First-principles data

crystal, symmetry, functional, remark, formation energy from the elements [eV per atom]
SrGeBr6, "Fm-3m, #225", r2SCAN-L, -, -1.09
ZnSi5, "Cmmm, #65", r2SCAN+SOC, doubtful: it includes the strain energy of another functional's geometry, 0.65
CdAu2Ga, "P63/mmc, #194", r2SCAN, -, -0.20
ordered Lu2Si0.5Ge0.5S, "Cmmm, #65", PBEsol, -, -1.41
CaMgTi4O10, "Amm2, #38", PBEsol, -, -3.03
Cu7AuIn, "Imm2, #44", LAK, doubtful: it includes the strain energy of another functional's geometry, 0.03
ordered YTe0.5S0.5, "R3m, #160", BEEF-vdW, -, -1.70
LuZrSi2, "Amm2, #38", PET-OMat-S (machine-learned potential), -, -0.84
ordered Ta0.5Nb0.5As, "Cm, #8", PBEsol, -, -0.42
VPd5, Cmmm, PBEsol, -, -0.22
Cu8In2Sb, "C2/m, #12", PBEsol, -, 0.09
Hf2RePt, "P4/mmm, #123", LDA, -, -0.74
Zr2CoNiBi2, "P-4m2, #115", r2SCAN+rVV10, -, -0.42
Ga2Al3NAs4, "R3m, #160", PBEsol, -, -0.34
YSc2In2N5, "R3m, #160", SevenNet-0 (machine-learned potential), -, -1.01
Sn2HfGe3Se12, "P1, #1", MACE-MPA-0 (machine-learned potential), -, -0.37